Computed values

According to r²SCAN, K₄P₂S₆·4H₂O [#14] has an average vibrational frequency of the potassium atoms of 108 cm-1, an average vibrational frequency of the hydrogen atoms of 1643 cm-1, an average vibrational frequency of the phosphorus atoms of 408 cm-1, an average vibrational frequency of the oxygen atoms of 340 cm-1 and an average vibrational frequency of the sulfur atoms of 219 cm-1.
According to r2SCAN with spin–orbit coupling, n-type conduction in BaCaTaN₃ [#63] has a thermoelectric power (TEP) at 600 K with doping of 1e+18 per cubic centimetre of -586 μV K⁻¹, a thermoelectric power (TEP) at 600 K with doping of 1e+19 per cubic centimetre of -389 μV K⁻¹, a thermoelectric power (TEP) at 600 K with doping of 1e+20 per cubic centimetre of -203 μV K⁻¹ and a thermoelectric power (TEP) at 600 K with doping of 1e+21 per cubic centimetre of -71 μV K⁻¹.